Compound & System & Theory & Remark & Result \\
\hline
clean Ru(0001) & reaction HfCl4 → HfCl3* + Cl* at a full inhibitor layer of hexafluoroacetylacetone (enol) (bound by Hhfac → C5HO2F6* + ½ H2; 2.5 per nm²), surface cell area 1.57 nm², p = 10 Pa & transition-state theory on r2SCAN+rVV10 & not checked against measurements; from a constrained structure, not a true saddle; the inhibitors move aside, over an unknown barrier; the top may be a constrained point on the way into the layer; with estimated vibrations & Arrhenius activation energy referenced to the adsorbed state at 250 °C 0.52 eV; base-10 logarithm of the Arrhenius A factor for reaction from the adsorbed precursor state in s⁻¹ at 250 °C 12.1; decadic logarithm of the rate coefficient in s⁻¹ for reaction out of the adsorbed state at 250 °C 7.0; log10 of the reverse rate constant in s⁻¹ at 250 °C 4.3; log10 of the forward turnover frequency in s⁻¹ at 250 °C, neglecting the reverse reaction -2.3 \\
clean amorphous HfO2 & reaction aniline → NHPh* + H* (by N-H scission), surface cell area 1.19 nm², p = 10 Pa & transition-state theory on HSE06-D3(BJ)//r2SCAN+rVV10 & r2SCAN+rVV10 missed its lab check on sticking probabilities; one patch of a glass that a learned potential made & Arrhenius activation energy referenced to the adsorbed state at 250 °C 0.52 eV; decadic logarithm of the rate coefficient in s⁻¹ for reaction out of the adsorbed state at 250 °C 8.1; log10 of the reverse rate constant in s⁻¹ at 250 °C 8.4; log10 of the forward turnover frequency in s⁻¹ at 250 °C, neglecting the reverse reaction 4.4 \\
a-Si3N4 surface bearing 4.3 NH2 groups and 4.3 NH groups per nm² & reaction N-H* + HfCp(NMe2)3 → N-Hf(C5H5)(NMe2)2* + HNMe2 (HfCp(NMe2)3 = (cyclopentadienyl)tris(dimethylamido)hafnium) at a full inhibitor layer of benzenethiol (bound by PhSH + NH2* → C6H5S* + NH3; 3.4 per nm²), less one molecule per cell,, surface cell area 1.16 nm², p = 10 Pa & transition-state theory on rev-vdW-DF2//r2SCAN+rVV10 & not checked against measurements; its edge-sharing tetrahedra may be unusually reactive; one patch of a glass that a learned potential made; the slab has a lower form; with estimated vibrations & Arrhenius activation energy referenced to the adsorbed state at 250 °C 1.84 eV; decadic logarithm of the rate coefficient in s⁻¹ for reaction out of the adsorbed state at 250 °C -7.8; log10 of the reverse rate constant in s⁻¹ at 250 °C 12.4; log10 of the reaction probability per impingement at T = 250 °C -20.5 \\
clean TiN (100) facet & reaction MoO2Cl2 → MoO2Cl* + Cl* at a full inhibitor layer of trimethoxy(phenyl)silane (bound by SiPh(OMe)3 → SiC8H11O2* + CH3O*; 1.1 per nm²), less one molecule per cell,, surface cell area 1.78 nm², p = 10 Pa & transition-state theory on rev-vdW-DF2//r2SCAN+rVV10 & not checked against measurements; with estimated vibrations & Arrhenius activation energy referenced to the adsorbed state at 400 °C 0.72 eV; decadic logarithm of the rate coefficient in s⁻¹ for reaction out of the adsorbed state at 400 °C 7.8; log10 of the reverse rate constant in s⁻¹ at 400 °C 9.6; log10 of the forward turnover frequency in s⁻¹ at 400 °C, neglecting the reverse reaction 4.2 \\
a-SiO2 with an OH site density of 4.1 sites/nm² & reaction O-H* + Ru(cymene)(chd) → O-Ru(cymene)(chd·H)* (Ru(cymene)(chd) = (1,3-cyclohexadiene)(p-cymene)ruthenium), surface cell area 1.45 nm², p = 10 Pa & transition-state theory on r2SCAN+rVV10 & this method missed its lab check on sticking probabilities; a lower path may exist; one patch of a glass that a learned potential made; the saddle may be that of another motion; the slab has a lower form & Arrhenius activation energy referenced to the adsorbed state at 250 °C 0.66 eV; base-10 logarithm of the Arrhenius A factor for reaction from the adsorbed precursor state in s⁻¹ at 250 °C 12.0; decadic logarithm of the rate coefficient in s⁻¹ for reaction out of the adsorbed state at 250 °C 5.7; log10 of the reverse rate constant in s⁻¹ at 250 °C 7.3; log10 of the forward turnover frequency in s⁻¹ at 250 °C, neglecting the reverse reaction 1.8 \\
hydroxylated m-ZrO2(-111) surface (4.5 bridging OH/nm²) & reaction O-H* + MoO2Cl2 → O-MoO2Cl* + HCl at a full inhibitor layer of acetic acid (bound by AcOH + OH* → C2H3O2* + H2O; 4.5 per nm²), less one molecule per cell,, surface cell area 1.33 nm², p = 10 Pa & transition-state theory on r2SCAN+rVV10 & not checked against measurements; with estimated vibrations & Arrhenius activation energy referenced to the adsorbed state at 400 °C 1.39 eV; base-10 logarithm of the Arrhenius A factor for reaction from the adsorbed precursor state in s⁻¹ at 400 °C 13.2; decadic logarithm of the rate coefficient in s⁻¹ for reaction out of the adsorbed state at 400 °C 2.8; log10 of the reaction probability per impingement at T = 400 °C -0.3 \\
a-TiO2 with an OH site density of 4.1 sites/nm² & reaction C2H5O* + H2 → EtOH + H* at a full inhibitor layer of ethanol (bound by EtOH + OH* → C2H5O* + H2O; 4.1 per nm²), surface cell area 1.46 nm², p = 10 Pa & transition-state theory on rev-vdW-DF2//r2SCAN+rVV10 & r2SCAN+rVV10 missed its lab check on layers' densities and losses; one patch of a glass that a learned potential made & Arrhenius activation energy referenced to the adsorbed state at 250 °C 1.39 eV; decadic logarithm of the rate coefficient in s⁻¹ for reaction out of the adsorbed state at 250 °C -3.4; log10 of the reverse rate constant in s⁻¹ at 250 °C 12.3; log10 of the reaction probability per impingement at T = 250 °C -16.2 \\
clean Cu(111) & reaction [C5H7O2]* + Hf(NMe2)4 → NMe2* + [C5H7O2]Hf(NMe2)3* (Hf(NMe2)4 = tetrakis(dimethylamido)hafnium) at a full inhibitor layer of acetylacetone (enol) (bound by Hacac → C5H7O2* + ½ H2; 2.7 per nm²), surface cell area 1.48 nm², p = 10 Pa & transition-state theory on optB88-vdW//r2SCAN+rVV10 & not checked against measurements; an unconfirmed saddle; includes a rearrangement of the surface; with estimated vibrations & Arrhenius activation energy referenced to the adsorbed state at 250 °C 0.85 eV; decadic logarithm of the rate coefficient in s⁻¹ for reaction out of the adsorbed state at 250 °C 4.9; log10 of the forward turnover frequency in s⁻¹ at 250 °C, neglecting the reverse reaction 1.0 \\
amorphous Al2O3 with 7.2 OH per nm² & reaction C4H12NOSi* + H2 → C4H13NOSi + H* at a full inhibitor layer of bis(dimethylamino)dimethylsilane (bound by SiMe2(NMe2)2 + H* → SiC4H12N* + C2H7N; 1.8 per nm²), 1.11 nm² cell, gas at 10 Pa & transition-state theory on rev-vdW-DF2//r2SCAN+rVV10 & r2SCAN+rVV10 missed its lab check on layers' densities and losses; an unconfirmed saddle; one patch of a glass that a learned potential made; the slab has a lower form; with estimated vibrations & Arrhenius activation energy referenced to the adsorbed state at 250 °C 1.89 eV; decadic logarithm of the rate coefficient in s⁻¹ for reaction out of the adsorbed state at 250 °C -5.0; log10 of the reaction probability per impingement at T = 250 °C -21.1 \\
clean W(110) & reaction SiMe3(NEt2) → C7H18NSi* + H* (by C-H scission; SiMe3(NEt2) = (diethylamino)trimethylsilane), surface cell area 1.13 nm², p = 10 Pa & transition-state theory on optB88-vdW//r2SCAN+rVV10 & r2SCAN+rVV10 missed its lab check on sticking probabilities & Arrhenius activation energy referenced to the adsorbed state at 250 °C 0.41 eV; decadic logarithm of the rate coefficient in s⁻¹ for reaction out of the adsorbed state at 250 °C 7.8; log10 of the reverse rate constant in s⁻¹ at 250 °C 0.6; log10 of the reaction probability per impingement at T = 250 °C -2.2 \\
a-Ta2O5 with an OH site density of 4.7 sites/nm² & reaction O-H* + MoO2Cl2 → O-MoO2Cl* + HCl, surface cell area 1.27 nm², p = 10 Pa & transition-state theory on rev-vdW-DF2//r2SCAN+rVV10 & this method missed its lab check on sticking probabilities; a higher saddle may lie on the way; a lower path may exist; a proton moves first, over the path's highest saddle; includes a surface proton's move; one patch of a glass that a learned potential made; other bonds change too; the slab has a lower form; with estimated vibrations & Arrhenius activation energy referenced to the adsorbed state at 250 °C 0.32 eV; decadic logarithm of the rate coefficient in s⁻¹ for reaction out of the adsorbed state at 250 °C 9.7 \\
amorphous WO3 with 4.1 × 10¹⁴ OH/cm² (model of W native oxide) & reaction Mo(CO)6 → Mo(CO)5* + CO, surface cell area 1.46 nm², p = 10 Pa & transition-state theory on optB88-vdW//r2SCAN+rVV10 & r2SCAN+rVV10 missed its lab check on sticking probabilities; an approximate top, which may be no true saddle; one patch of a glass that a learned potential made & Arrhenius activation energy referenced to the adsorbed state at 250 °C 1.17 eV; decadic logarithm of the rate coefficient in s⁻¹ for reaction out of the adsorbed state at 250 °C 1.9; log10 of the reverse rate constant in s⁻¹ at 250 °C 8.7; log10 of the reaction probability per impingement at T = 250 °C -9.1 \\